Crystal; Space group; System; Theory; Remark; Result
4H-SiC; P63mc, hexagonal; (Cl_{C}–B_{C}) defect complex, 4H polytype, charge +1, spin 1/2, on the hexagonal site of C and the quasi-cubic site of C, about Cs symmetry, nucleus: C with 4 Si at 1.83 to 1.91 Å, 1.83 Å from the atom with the most spin, mean of 2 alike; HSE; -; "principal ¹³C hyperfine value (smallest in size) 28.4 MHz; principal ¹³C hyperfine value (middle in size) 28.8 MHz; principal ¹³C hyperfine value (largest in size) 35.1 MHz; core-polarization part of the isotropic ¹³C hyperfine coupling -0.40 MHz"
a 5-layer stack of InSe in AbbA BccB CaaC AbbA CaaC stacking; -; sites lettered from the bottom, anions in capitals; r2SCAN+rVV10; -; "spacing between the facing atomic planes of layers 1 and 2 (from the bottom) 3.121 Å; spacing between the facing atomic planes of layers 2 and 3 (from the bottom) 3.111 Å; spacing between the facing atomic planes of layers 3 and 4 (from the bottom) 3.111 Å; spacing between the facing atomic planes of layers 4 and 5 (from the bottom) 3.119 Å"
amorphous InGaZnO_x (In/Ga/Zn molar ratio 2/3/1); -; mean spectrum of 8 random O atoms, pristine, quenched model 1, 1 eV broadening, energies calibrated against the measured ZnO peak; r2SCAN with half a core hole; "not checked against measurements; a learned potential made the glass"; "peak cross-section of the O K-edge absorption (1st of 2 peaks) 1.03 Mb; peak cross-section of the O K-edge absorption (2nd of 2 peaks) 0.97 Mb"
bare monoclinic HfO2(-111); -; "surface O atom (bonded to 2 Hf, and to Zr of the adsorbate; 0.1 Å above the adsorbate-free surface's top heavy atom) beside intact adsorbed Zr(NMe2)4, coverage 0.76 per nm²"; HSE06 ΔSCF on r2SCAN+rVV10 geometries; its lab check passed, but had no case like this; "core-level O 1s binding energy (from the vacuum level of the adsorbate-free surface, calibrated to one measured line) 534.76 eV; core-level O 1s binding-energy shift (relative to the substrate's own line) -0.73 eV"
an extra Sn atom in amorphous LaAlO3; -; charge +2, Fermi level at mid-gap, mean over cells' lowest sites; PBEsol on r2SCAN geometries; "not checked against measurements; a learned potential made the glass"; "solution energy (against bulk Sn) 0.67 eV; solution energy (against a free Sn atom) -2.89 eV"
monoclinic ZrO2; -; (H_{i}–Y_{Zr}) defect complex, charge -1, spin 1/2, about C1 symmetry, nucleus: Zr with 7 O at 2.08 to 2.26 Å, 3.24 Å from the atom with the most spin; DD-PBE0 on HSE06 geometries; "hardly checked against measurements for such a metal; this charge is never the stable one; much of the isotropic part may be the PAW potential's error; the isotropic part is numerically unsure by about 3 MHz; the orbital term is left out, and may be large; the isotropic part lacks core polarization"; isotropic ⁹¹Zr hyperfine coupling a 27.3 MHz
TaN; Fm-3m; free-standing 0.22 nm thick (100) film, 1 atomic layer, 300 K, current along [001]; RPBE on rescaled r2SCAN geometries; not checked against measurements; "ballistic conductance per width (Fermi level shifted by -0.2 eV) 4.10 G₀/nm; ballistic conductance per width (Fermi level shifted by -0.1 eV) 4.31 G₀/nm; ballistic conductance per width (Fermi level shifted by +0.1 eV) 4.97 G₀/nm; ballistic conductance per width (Fermi level shifted by +0.2 eV) 5.27 G₀/nm"
free-standing (001) slab of antipolar orthorhombic (Pbca) HfO2 with 6 cation layers; -; Miller indices referred to the 10.0 × 5.2 × 5.0 Å cell, unpassivated, 1 Ti_Hf per 52 Å² surface cell, dopants in the middle layers; PBEsol on r2SCAN+rVV10 geometries; not checked against measurements; "solution energy (taking up rutile TiO2 and giving off monoclinic HfO2) 0.287 eV per Ti; magnitude of the change on doping in the vacuum-level step 0.19 eV"
H interstitial in amorphous In-Ge-O (In:Ge = 5:1); -; +1 charge, hydroxyl H on an O linked to In at 2.09, 2.23, 2.50 Å, next O at 1.81 Å from H; r²SCAN; "a learned potential made the glass; this method's wavenumbers just missed their lab check"; "harmonic O-H stretch wavenumber 3446 cm-1; O-H bond length 0.979 Å; Bader charge of H 0.62 e"
Si0.75Ge0.25 grown pseudomorphically on Si(001); -; "Si atom (bonded to 3 Si at 2.35 to 2.40 Å; 2.1 Å from the defect's centre; 7.6 Å into the Si from the other interface) at a Si vacancy (charge -1; spin moment 1 μB; 7.5 Å into the Si from the interface) in a stack"; HSE06 ΔSCF; "atoms' shifts narrowly missed their lab check; one small model of the interface; the mean of any spin-split line; includes a move of the unpaired electrons, which photoemission may not show; the frozen core made Si's shifts 12% too large in test molecules; includes this model's interface dipole"; core-level Si 2p binding-energy shift (relative to the mean line inside the Si0.75Ge0.25 without the defect) -1.00 eV
reaction Cu(P(CH3)3)(Cp)* → Cu(P(CH3)3)* + (Cp)* on Al-terminated θ-CuAl2(001) precovered with 15.9 Al per nm²; -; periodic surface cell of 1.83 square nanometres; RPBE//rev-vdW-DF2; "an adsorbed state may be short-lived; the saddle has no imaginary mode on a rigid slab; the saddle is mainly another motion than the bond's breaking"; activation barrier from the adsorbed reactant 0.15 eV
reactant complex of the gas-phase oxidative addition Cu(acac) + SiH2Cl2 → Cu(SiH2Cl)(acac)Cl; -; "singlet; acac: acetylacetonate"; r2SCAN-D4//ωB97X-D3(BJ); not checked against measurements; enthalpy at 298 K relative to the separated reactants -75.5 kJ/mol
amorphous InGaZnO_x (In/Ga/Zn molar ratio 3/2/1); -; "O atom (bonded to 1 In and 2 Ga; 2.78 Å from the defect) at an O vacancy holding two H (charge +2; as one H on metal and a hydroxyl; the missing O was bonded to 2 In and 1 Ga; nearest metals In at 2.0 Å, In at 2.1 Å, Ga at 2.8 Å, Ga at 3.0 Å and Ga at 3.4 Å)"; HSE06 on r2SCAN geometries; "such values missed their lab check; a learned potential made the glass"; quadrupole coupling C_Q of ¹⁷O 5.38 MHz
amorphous In-Ga-Zn oxide (In:Ga:Zn = 3:1:1); -; "In atom (bonded to 6 O; to 5 O without the defect; 3.71 Å from the defect) at an O vacancy holding one H (charge -1; as H on metal; the missing O was bonded to 2 In and 2 Zn; nearest metals Zn at 1.7 Å, In at 1.9 Å, Zn at 2.2 Å, In at 2.4 Å and Zn at 3.3 Å)"; r²SCAN; "not checked against measurements; a learned potential made the glass; it may ionize in a larger cell; metals trap two of the electrons, and in HSE06 such forms are almost never as stable as charge +1; without the cell's charged background, about 0.2 eV higher per unit of positive charge; with the core hole its sign may differ"; "initial-state In 1s binding-energy shift (relative to its element's mean in the defect-free film) 0.05 eV; initial-state In 1s binding-energy shift (relative to the same atom without the defect) 0.08 eV"
non-polar orthorhombic (Pbcn) HfO2 with Sr on 6.25% of the cation sites and compensating vacancies on 3.12% of the O sites, with the dopants filling adjacent cation planes in turn, normal to the polar phase's c axis; -; fully relaxed Hf30Sr2O62 supercell; GGA-PBEsol; not checked against measurements; "shortest edge of the pseudocubic cell 4.943 Å; middle edge of the pseudocubic cell 5.218 Å; longest edge of the pseudocubic cell 5.668 Å"
alpha-Al2O3; -; Mn_{i}, at the energy minimum of the migration path; HSE; "a rival form or path lies close; not checked against measurements"; "relaxation volume (charge +1, Fermi level at the valence band top) 9.4 Å³; relaxation volume (charge +1, Fermi level at the conduction band bottom) 17.6 Å³"